- monoclinic hafnium dioxide (P21/c), Ti_Hf-Lu_Hf pair, charge +1, spin 1, about C1 symmetry, nucleus: O with 3 Hf at 2.03 to 2.16 Å, 4.04 Å from the atom with the most spin: r²SCAN on HSE06 geometries ¹⁷O quadrupole coupling constant -1.58 MHz, net unpaired spin inside the atomic Voronoi polyhedron 0.092 electrons
- reaction HfHCpCl* → HfH(Cp)* + Cl* on Hf/N-terminated HfN(100): RPBE//rev-vdW-DF2 activation energy from the adsorbed reactant 0.89 eV